Calculated properties

According to rev-vdW-DF2, monoclinic CuClI (P2₁/m, monoclinic) has an electronic DOS in a window of about ±0.2 eV centered on the Fermi energy of 1.251 states/eV per atom.
According to HISS, tetragonal Sc₃Cu₄ (I4/mmm, tetragonal) (+1.6% biaxial (001) strain at constant perpendicular cell length) has an electronic DOS in a window of about ±0.2 eV centered on the Fermi energy of 0.350 states/eV per atom, a spin polarisation near the Fermi level of 14.97 % and a maximum spin magnetic moment on a single atom of 0.290 μ_B.
According to DFT-r2SCAN, trigonal Sc₃TiSn₂N₂ (P3m1, trigonal) (under biaxial strain of -1.6% in the (0001) plane) has an electronic DOS in a window of about ±0.2 eV centered on the Fermi energy of 0.368 states/eV per atom, an E_strained − E_unstrained of 7.489 meV atom⁻¹ and a ⟨σ_∥⟩ (tension positive) of -4.807 GPa.
According to HISS, La5Pb4 (C2/m) has an electronic DOS in a window of about ±0.2 eV centered on the Fermi energy of 0.520 states/eV per atom.